First-principles data

Task: estimate the DFT (r2SCAN) result for LaIrRhAs2 (P4/nmm, tetragonal).
Answer: mean density of states in a window of roughly ±0.2 eV centred on E_F 0.664 states/eV per atom